First-principles data

gaseous BBr3(NHMe2), name: tribromo(dimethylamine)boron
functional: G0W0@ωB97X-D3(BJ)//ωB97X-D3(BJ)
binding energy of occupied level 7 (counted from the highest, with levels of like energy grouped): 14.7 eV
binding energy of occupied level 8 (counted from the highest, with levels of like energy grouped): 15.1 eV
binding energy of occupied level 9 (counted from the highest, with levels of like energy grouped): 15.5 eV
binding energy of occupied level 10 (counted from the highest, with levels of like energy grouped): 15.7 eV
binding energy of occupied level 11 (counted from the highest, with levels of like energy grouped): 17.0 eV
binding energy of occupied level 12 (counted from the highest, with levels of like energy grouped): 18.2 eV

4H-silicon carbide in P63mc, no. 186, Be-B pair (BeSi–BSi), 4H polytype, charge -1, on the Si site with 4 C at 1.89 to 1.90 Å, atom: Be with 3 C at 1.80 Å, part of the defect
functional: r2SCAN ΔSCF
remark: such values missed their lab check, which had only other elements; functionals differ on Be's initial-state shifts
initial-state part of the Be 1s shift (relative to Be on Si's site at charge -2): 0.81 eV
final-state (screening) part of the Be 1s shift (relative to Be on Si's site at charge -2): 0.22 eV

β-ZrF4(-111), ligand transfer F* + Ga(CH3)3 → CH3* + GaF(CH3)2, which hands CH3 to a top Zr atom (originally bonded to 6 F), 1.80 nm² cell
functional: HSE06-D3(BJ)//r2SCAN+rVV10
remark: r2SCAN+rVV10 missed its lab check on barriers; a higher saddle may lie on the way; a lower path may exist
activation barrier (from the adsorbed state): 0.57 eV
transition-state energy (relative to the separated reactants): -0.08 eV
reverse barrier (from the adsorbed products): 0.44 eV

adsorbate-free W(110), surface W atom (bonded to 10 W, and to 2 C and Ru of the adsorbate; 0.1 Å above the adsorbate-free surface's top heavy atom) beside intact adsorbed Ru(EtCp)2, surface coverage 0.88 nm⁻²
functional: r2SCAN ΔSCF on r2SCAN+rVV10 geometries
remark: its lab check passed, but had no case like this; partly dissociated, with a bond stretched by over 18%
core-level W 4f7/2 binding-energy shift (relative to the substrate's own line): 0.16 eV
initial-state part of the W 4f7/2 shift (relative to the substrate's own line): 0.22 eV
final-state (screening) part of the W 4f7/2 shift (relative to the substrate's own line): -0.06 eV

a-InZnO (In:Zn = 1:5), O atom (bonded to 4 Zn; 3.46 Å from the defect) at interstitial H (charge -1; as H on metal; nearest metals Zn at 1.7 Å, Zn at 1.7 Å, Zn at 1.9 Å, Zn at 3.1 Å and Zn at 3.2 Å)
functional: LAK on r2SCAN geometries
remark: such values missed their lab check; a learned potential made the glass; usually not the lowest form at this charge; the sign means little, as η is near 1
quadrupole coupling C_Q of ¹⁷O: -2.08 MHz

CaMgSi2O6 (amorphous), reaction Ca-O + H2 → Ca-H + H-O of one molecule with one Ca-O bond, at one 2.31 Å bond picked for a low transition state, with the attacked Ca bonded to 6 O, and the leaving O to 1 Si and 2 Ca at angles of 108° and 132° to the bond, at the transition state
functional: r2SCAN+rVV10
remark: a learned potential made the glass; other bonds change too; the attacked bond doesn't fully break
Bader charge of the attacked Ca: 1.64 e
Bader charge of the leaving O: -1.53 e
Bader charge of the molecule's attacking H: -0.73 e
Bader charge of the transferred H: 0.67 e

zinc-blende Si0.5Ge0.5, substitutional Zn impurity at the Si site (ZnSi), an ordered alloy, charge -1, spin 1/2, about Cs symmetry, nucleus: Ge with 3 Si at 2.38 to 2.39 Å and 1 Zn at 2.50 Å, with the most spin
functional: r2SCAN on HSE06 geometries
remark: probably depends on the cell's size; the isotropic part lacks core polarization
isotropic ⁷³Ge hyperfine coupling a: -30.4 MHz
axial ⁷³Ge hyperfine coupling b (A∥ = a + 2b): -10.8 MHz

α-cristobalite SiO2(101) with 4.9 single silanols per nm², band of the O-H stretch of hydrogen-bonded OH bonded to Si (the lower in wavenumber of 2 such; one mode per cell) at the reacting site after the step O-SiMe3* + SiH(NMe2)3 → O-SiH(NMe2)2* + SiMe3(NMe2) (earlier: SiMe3(NMe2) binds at O-H and loses NMe2 as HNMe2), 1.6 nm² cell
functional: r2SCAN+rVV10
remark: not checked against measurements; the product may have lower forms
infrared intensity (per cell, field normal to the surface): 770 km/mol

tetragonal SrTiO3 in I4/mcm, Ru on Ti's site, charge +2, spin 1, about C1 symmetry, nucleus: O with 1 Ru at 1.86 Å, 1 Ti at 2.16 Å and 2 Sr at 2.70 to 2.74 Å, 1.86 Å from the atom with the most spin, mean of 2 alike
functional: DFT-HSE06
remark: some of the distortion may be the host's own
net p spin on the atom (in its PAW sphere): 0.071 electrons

hydroxylated monoclinic ZrO2(-111), with 4.5 bridging OH per nm², C atom (bonded to 2 F and 2 C; one of 4 alike) of intact adsorbed octafluorocyclobutane, coverage 0.75 per nm²
functional: HSE06 ΔSCF on r2SCAN+rVV10 geometries
remark: not checked against measurements
core-level C 1s binding-energy shift (relative to C bonded to 2 F and 2 C in gaseous C4F8): -0.55 eV

Nb_5 supported on CH3-passivated Si(111), every top-layer Si atom capped by a single CH3
functional: r2SCAN+rVV10
remark: this method missed its lab check; reactions weren't searched for, so a lower one may exist
energy of a form that breaks surface bonds, relative to the lowest intact form: -6.67 eV

α-germanium, P-vacancy complex (VGe–PGe), minimum-energy configuration at every charge state
functional: DFT-HSE06
change in formation energy at a hydrostatic volume change of -1.5% (charge 0): -152 meV
change in formation energy at a hydrostatic volume change of +1.5% (charge 0): 128 meV
change in formation energy at -2% biaxial strain in the (001) plane in the most favourable orientation (charge 0): -487 meV
change in formation energy at +2% biaxial strain in the (001) plane in the most favourable orientation (charge 0): 100 meV
change in formation energy at -1% strain under uniaxial stress along [110] in the most favourable orientation (charge 0): -200 meV
change in formation energy at +1% strain under uniaxial stress along [110] in the most favourable orientation (charge 0): -8 meV

titanium disilicide (TiSi2) in Fddd, no. 70, free-standing (111) slab, 0.87 nm thick,, shortest axis a, longest axis c, slab of 14 atomic planes terminated by Si on both sides, cut 0.28 Å above the next Si plane, top face carrying an ordered F layer at 4.4 atoms nm⁻², at 300 K with current in the [10-1] direction
functional: RPBE on rescaled r2SCAN geometries
remark: not checked against measurements
ballistic conductance per width: 3.95 G₀/nm
ballistic conductance per cross-sectional area: 0.349 ×10¹⁵ S/m²
ratio to the bulk's ballistic conductance per area: 0.606
ratio to the bulk's conductivity (at the same constant relaxation time): 0.371

single H trapped at an O vacancy in amorphous In–La–O with an In:La cation ratio of 5:1
functional: HSE06 (relaxed in HSE06)
remark: a learned potential made the glass; not checked against measurements; the RPA puts such levels lower in energy; some of its traps are shallow in r2SCAN, and may ionise in a larger cell
standard deviation over sites of the transition level (+1/-1): 0.35 eV
standard deviation over sites of the transition level (+1/-1, after any downhill hop at each charge): 0.24 eV

Ni2Al3 in P-3m1, no. 164, Br in an interstitial position (Br_i), ground-state site, Br displaces host Ni from its site, 7-fold Al coordination, ejected Ni off the lattice
functional: DFT-r2SCAN
remark: rough, from a coarse k-mesh
relaxation volume: 20.4 Å³

the reaction cyclo[CCHCH2CHCHCHCHCH]* → cyclo[CCCH2CHCHCHCHCH]* + H* on Rh(100)
functional: harmonic transition-state theory on rev-vdW-DF2
remark: this method missed its lab check on barriers
log10 of the forward rate constant in s⁻¹ (200 °C): 9.4
log10 of the forward rate constant in s⁻¹ (300 °C): 10.0
log10 of the forward rate constant in s⁻¹ (400 °C): 10.5
log10 of the backward rate constant in s⁻¹ (300 °C, per site at unit coverages): 7.4

a Ge dangling bond (backed by two Si and one Ge) near the interface of SiO2 on relaxed Si0.5Ge0.5(001), 1.4 Å into the Si0.5Ge0.5 from interface 1, total charge 0, reaction: Ge-Cl + H2O → Ge-OH + HCl
functional: r2SCAN+rVV10
remark: one path at one site in one model; an end point may not be fully relaxed; not checked against measurements
reaction energy (final less initial state): 0.77 eV

AlH(CH3)2* → AlH(CH3)* + CH3* on the (110) face of IrAl, Al/Ir-terminated, with 7.8 CH3 nm⁻² preadsorbed, slab area 1.02 × 10⁻¹⁴ cm² per cell
functional: r2SCAN+rVV10//rev-vdW-DF2
remark: the same calculation in rev-vdW-DF2 missed its lab check on clean surfaces' barriers; the surface itself rearranges; the layer rearranges into a higher form than its reference, and a lower one may exist; the saddle has no imaginary mode on a rigid slab
reverse activation barrier from the separately adsorbed products: 1.83 eV

SiO2 on (001) silicon (model 3), O vacancy (charge 0; 5.6 Å into the amorphous SiO2 from the interface; nearest its centre are Si at 1.3 Å, Si at 1.3 Å and O at 2.3 Å) in a stack
functional: PBEsol on HSE06 geometries
remark: atoms' shifts narrowly missed their lab check; one small model of the interface
initial-state Si 2p binding-energy shift caused by the defect (one atom 4.1 Å from the defect's centre): 0.07 eV

ordered Hf0.5Zr0.5O2 in Pc, no. 7, Si-F pair (SiHf–FO), polar orthorhombic phase, Hf and Zr in alternate (001) planes, charge +1, at a 3-fold site of O, C1 symmetry, atom: the defect's F, with 1 Hf and 1 Zr as neighbours
functional: DFT-r2SCAN
bond angle Hf-F-Zr: 133 degrees

antipolar orthorhombic Pbca HfO2 with cation fractions of 6.25% scandium and 6.25% vanadium, fully relaxed, single Hf28Sc2V2O64 SQS
functional: DFT (LDA)
remark: not checked against measurements
energy relative to the polar Pca21 phase: -12.8 meV per formula unit

adsorbate-free diamond(001)-2×1, neutral Al atom on C's site, slab model with a 1.01 nm² lateral cell
functional: RPBE//r2SCAN+rVV10
remark: r2SCAN+rVV10 missed its lab check; includes a rearrangement of the surface; its electronic state is in doubt
segregation energy from the ninth atomic layer to the third atomic layer (under a dimer row) (negative if favourable): -5.25 eV
segregation energy from the ninth atomic layer to the fourth atomic layer (under a dimer row) (negative if favourable): -0.58 eV

Si3N4/GaN system (polar GaN orientations), N atom (bonded to 4 Si at 1.78 to 1.96 Å; 2.1 Å from the defect's centre; 4.1 Å into the amorphous Si3N4 from the interface at the N face (000-1) of GaN) at an N vacancy (charge +3; 4.0 Å into the amorphous Si3N4 from the interface at the N face (000-1) of GaN) in a stack
functional: DFT-HSE06
remark: one small model of the interface
intrinsic-atomic-orbital (IAO) charge of N (ground state): -1.03 e

quartz-type germanium dioxide, Y-F pair (YGe–FO), charge +1, spin 1/2, about C1 symmetry, nucleus: Y with 5 O at 2.00 to 2.76 Å and 1 F at 2.19 Å, part of the defect, 2.63 Å from the atom with the most spin
functional: DD-PBE0 on HSE06 geometries
remark: the isotropic part lacks core polarization
isotropic ⁸⁹Y hyperfine coupling a: 2.83 MHz
axial ⁸⁹Y hyperfine coupling b (A∥ = a + 2b): 0.04 MHz